Q: What does HSE06 (partly with r2SCAN force constants) + T-matrix and Boltzmann transport give for interstitial As in 4H-SiC (P63mc) (4H polytype, neutral, 1 unpaired electron, 1e20 defects/cm³) (remark: the same calculation in r2SCAN missed its lab check; leaves out scattering by the defect's spin or reorientation; from a small supercell, whose images affect the defect strongly)?
A: The lattice thermal conductivity perpendicular to the c axis at 300 K is 150 W m-1 K-1 and the κ_ph(300 K) along c is 136 W m-1 K-1.